Computed values

amorphous 1:2:1 indium-gallium-zinc oxide, In atom (bonded to 4 O; to 6 O without the defect; 2.52 Å from the defect) at an O vacancy holding one H (charge +1; as H on metal; the missing O was bonded to 3 In and 1 Ga; nearest metals In at 1.9 Å, In at 2.5 Å, In at 2.6 Å, Ga at 2.7 Å and Zn at 3.0 Å)
functional: r²SCAN
remark: such values missed their lab check, which had only other elements; a learned potential made the glass; includes a lasting rearrangement of the glass
quadrupole coupling constant C_Q of ¹¹⁵In: -163 MHz
η (EFG): 0.73

clean Si(111)-2×2 with adatoms, band of the antisymmetric Si-H stretch of SiH3 bonded to Si (2 modes per cell) at the reacting site after the step SiH4(g) → SiH3* + H* (at an adatom and the nearest rest atom (bare Si and bare Si)), 1.5 nm² cell
functional: rev-vdW-DF2
remark: the product may have lower forms
average interatomic distance in the bonds that stretch: 1.498 Å

monoclinic HfO$_{2}$, $\mathrm{Fe_{i}}$ center, charge +2, spin 2, about Ci symmetry, nucleus: Hf with 7 O at 2.04 to 2.22 Å, 2.99 Å from the atom with the most spin, mean of 2 alike
functional: PBEsol on HSE06 geometries
remark: hardly checked against measurements for such a metal; the isotropic part lacks core polarization
Hf-177 isotropic HFCC: 2.02 MHz
axial part (A∥ − A$_{iso}$)/2 of the ¹⁷⁷Hf hyperfine tensor: 0.12 MHz

P21/c monoclinic phase of Hf$_{0.5}$Zr$_{0.5}$O$_{2}$ with Y dopants at 6.25% of cation sites and charge-neutralizing O vacancies at 1.56% of sites, clamped to the polar phase's (001) plane at 0% biaxial strain, in its own lowest orientation, one quasi-random Hf15Zr15Y2O63 cell
functional: r2SCAN+rVV10
remark: not checked against measurements
shortest edge length of the pseudo-cubic unit cell: 5.055 Å
intermediate pseudocubic lattice parameter: 5.262 Å
longest cell edge in the pseudocubic setting: 5.295 Å

H at an interstitial site in amorphous Ga-Zn oxide (Ga:Zn = 1:1 at. ratio), mean over sites
functional: DD-PBE0
remark: a learned potential made the glass; not checked against measurements; in r2SCAN it would probably ionise first at some sites
lowest barrier for a single H hop between metal atoms, charge state -1: 0.81 eV

melt-quenched amorphous InGaZnO$_{4}$ (quench rate 270 K/ps), O atom (bonded to 1 In, 1 Ga and 1 Zn; 3.03 Å from the defect) at an O vacancy holding one H (charge +1; as H on metal; the missing O was bonded to 2 In and 2 Zn; nearest metals Zn at 1.8 Å, Zn at 1.8 Å, In at 2.6 Å, In at 2.7 Å and Ga at 2.8 Å)
functional: HSE06 on r2SCAN geometries
remark: such values missed their lab check; a learned potential made the glass
¹⁷O quadrupolar coupling constant C_Q: 5.65 MHz

α-quartz SiO$_{2}$ [P3$_{2}$21, #154], $\mathrm{Cu_{i}}$ center, charge 0, spin 1/2, about C2 symmetry, nucleus: O with 2 Si at 1.63 to 1.64 Å and 1 Cu at 2.15 Å, 2.15 Å from the atom with the most spin, mean of 2 alike
functional: HSE
remark: this charge is never the stable one
Fermi contact hyperfine coupling a$_{iso}$ of ¹⁷O: -22.2 MHz
anisotropic part b of the ¹⁷O hyperfine interaction (A∥ = a$_{iso}$ + 2b): -1.78 MHz
eQV_zz/h at the ¹⁷O nucleus: -5.12 MHz
quadrupole asymmetry parameter: 0.64
integrated spin magnetization in the atom's Voronoi volume: 0.016 electrons
atomic s spin population ρ$_{s}$ (PAW sphere): 0.002 electrons

tetragonal (P42/nmc) HfO2 with Ti on 12.5% of the cation sites, clamped to the polar phase's (001) plane at 0% biaxial strain, in its own lowest orientation, one quasi-random Hf28Ti4O64 cell
functional: LDA
remark: the same calculation in r2SCAN+rVV10 missed its lab check; the tetragonal cell is distorted, and is tetragonal only on average
mean static relative permittivity at constant strain: 35.7
strain-clamped static relative permittivity normal to the film, fourfold axis perpendicular to the film normal: 44.7
smallest eigenvalue of the static ε$_{r}$ tensor at zero strain change: 19.8
median principal value of the static relative permittivity tensor, constant strain: 42.5
highest principal static k value at fixed strain: 44.8